Computed values

formula, system, method, remark, transition level above valence band of InP (+2/+1) [eV]
an In dangling bond (backed by two P and one O) with Si in place of the In near the interface of Al2O3 on In-terminated InP(001), "0.4 Å into the InP from interface 1, the upper cation-terminated (001) face of InP against Al2O3", HISS, one site in one model; the defect moves or rebonds away from this site; the same calculation in HSE06 missed its lab check, 0.98